Simulation summary

- galena (PbS) (Fm-3m, cubic), Pt-on-Pb substitution: DD-RSH-CAM (remark: spin-orbit coupling matters here, and is left out; less sure for a partly filled d or f shell; this method missed its lab check) transition level above valence band (0/-2) 0.26 eV, transition level below conduction band (0/-2) 0.32 eV
- alpha-GeSe (Pnma, orthorhombic), Sb-on-Se substitution: DD-RSH-CAM (remark: may be too deep; a charge may not be stable; a less sure level; this method missed its lab check) transition level above valence band (+1/0) 0.03 eV, transition level below conduction band (+1/0) 1.28 eV